| crystal | symmetry | system | measured | functional | result |
|---|---|---|---|---|---|
| ScSnGeSbSe₅ | P3m1 | +2% (0001) biaxial strain | - | optB88-vdW | calculated band gap 0.63 eV |
| ZrTe2I2 | - | sheet | - | DFT (r2SCAN) | mean electron mass 1.31 m_e |
| HfWN₂ | P6̄m2 | +2.25% [0001]/[112̄0] shear strain | - | MACE-MPA-0 (machine-learned potential) | energy relative to the unstrained cell 1.393 meV/atom; shear stress 1.835 GPa |
| wurtzite MgO | P63mc | +0.8% uniaxial strain along [0001] | - | DFT-PBEsol | lowest optical phonon at the zone centre (negative if imaginary) 186.5 cm⁻¹ |
| ScAgCl₄ | P2/m | - | - | PET-OMat-S+D3(BJ) (machine-learned potential) | bulk modulus 15 GPa |
| Ta | Im3̄m | +0.5% (001) biaxial strain | - | PET-OMAD-S (machine-learned potential) | energy relative to the unstrained cell 0.306 meV/atom; mean in-plane stress, positive in tension 0.546 GPa |
| rock-salt TiC | Fm-3m | - | bulk modulus 242 GPa (cubic, polycrystal, 293 K) | GFN1-xTB (tight binding) | bulk modulus 273 GPa |
| NaCuZnTe2 | P-4m2 | - | - | DFT-PBEsol | bulk modulus 46 GPa |